DFT results

[r²SCAN] ScAg2 (#139): λep⟨(ħω)²⟩ = 51 meV², r2SCAN logarithmically averaged phonon energy ħω_log = 14.1 meV
[PBEsol] Ca2N (#166): λep⟨(ħω)²⟩ = 112 meV², ωln = 27.8 meV
[PBEsol] silver subfluoride (Ag2F): λep⟨(ħω)²⟩ = 91 meV², ωln = 13.6 meV
[PBEsol] cubic ReO3: λep⟨(ħω)²⟩ = 878 meV², ωln = 48.4 meV
[PBEsol] ThSnPo (#139): λep⟨(ħω)²⟩ = 20 meV², ωln = 10.9 meV, superconducting thermodynamic critical field Bc at T = 0 K = 0 mT
[PBEsol] ZrSiTe (P4/nmm): λep⟨(ħω)²⟩ = 63 meV², ωln = 18.9 meV
[PBEsol] Sc2Rh6C (Fm-3m): λep⟨(ħω)²⟩ = 159 meV², ωln = 21.4 meV
[PBEsol] LaOs2Al2B (P4/mmm): λep⟨(ħω)²⟩ = 133 meV², ωln = 17.4 meV
[PBEsol] SrCoB (#129): λep⟨(ħω)²⟩ = 118 meV², ωln = 23.4 meV
[PBEsol] RuOsSi2 (#225): λep⟨(ħω)²⟩ = 106 meV², ωln = 18.1 meV
[PBEsol] LuGaI (P-3m1): λep⟨(ħω)²⟩ = 48 meV², ωln = 12.3 meV